DFT results

Q: What does r2SCAN give for Cu8Ti15SbO40 in P1 (remark: the magnetic order is undecided)?
A: The largest atomic moment is 0.65 μB, the magnetisation is 0.09 T, the size of the spin polarisation at Fermi level is 99 % and the lead of parallel spins over the best other order is -1 meV per magnetic atom.

Task: estimate the r2SCAN+rVV10 result for tetragonal Y-Al-Sn compound Y₅Al₂Sn in I4/mcm (remark: the magnetic order is undecided).
Answer: largest atomic moment 0.09 μB, magnetisation 0.04 T, size of the spin polarisation at Fermi level 2 % and lead of parallel spins over the best other order 2 meV per magnetic atom

Q: What does r2SCAN give for triclinic copper gallium aluminum oxide (CuGa₁₄AlO₂₄) in P1 (remark: the magnetic order is undecided)?
A: The largest atomic moment is 1.05 μB, the magnetisation is 0.06 T and the lead of parallel spins over the best other order is 0.0 meV per magnetic atom.

Task: estimate the r2SCAN result for fluorite-type manganese(II) fluoride.
Answer: largest atomic moment 4.37 μB, magnetisation 0.00 T and lead of parallel spins over the best other order -13.1 meV per magnetic atom
Measurements on MnF2 (rutile, P42/mnm) find an ordered moment of 5 μB (for Mn).

Task: estimate the r2SCAN result for monoclinic Na₃GdI₂Br₄ in P2₁/c (remark: the magnetic order is undecided).
Answer: largest atomic moment 6.97 μB, magnetisation 0.25 T and lead of parallel spins over the best other order 0.0 meV per magnetic atom

Q: What does r2SCAN+rVV10 give for trigonal bismuth nickel oxide (Bi₂NiO₆) in P321?
A: The largest atomic moment is 1.52 μB and the magnetisation is 0.00 T.

Q: What does r2SCAN give for 6H-perovskite NaBa₃Ir₂O₉ (remark: the magnetic order is undecided)?
A: The largest atomic moment is 0.94 μB and the magnetisation is 0.00 T.

Q: What does r2SCAN give for orthorhombic manganese aluminum germanide (Mn₆AlGe) in Cmmm?
A: The largest atomic moment is 3.62 μB, the magnetisation is 0.35 T, the size of the spin polarisation at Fermi level is 76 % and the lead of parallel spins over the best other order is -158 meV per magnetic atom.

Task: estimate the r2SCAN result for orthorhombic molybdenum manganese boride (Mo₃Mn₃B₈) in Pmm2 (remark: the magnetic order is undecided).
Answer: largest atomic moment 2.48 μB, magnetisation 0.00 T, size of the spin polarisation at Fermi level 0.00 % and lead of parallel spins over the best other order -1 meV per magnetic atom

Task: estimate the r2SCAN+U result for rhombohedral PbCo₁₅(CO₃)₁₆ in R3̄.
Answer: largest atomic moment 2.66 μB, magnetisation 0.05 T and lead of parallel spins over the best other order -6 meV per magnetic atom

Q: What does r2SCAN+rVV10 give for orthorhombic Cr-Rh compound Cr₂Rh₃ in Cmcm?
A: The largest atomic moment is 2.62 μB, the magnetisation is 0.00 T, the size of the spin polarisation at Fermi level is 0.00 % and the lead of parallel spins over the best other order is -218 meV per magnetic atom.

Q: What does r2SCAN give for orthorhombic Mn-Fe-Co compound MnFe₅Co₆ in Immm?
A: The largest atomic moment is 3.39 μB, the magnetisation is 2.42 T, the size of the spin polarisation at Fermi level is 45 % and the lead of parallel spins over the best other order is 127 meV per magnetic atom.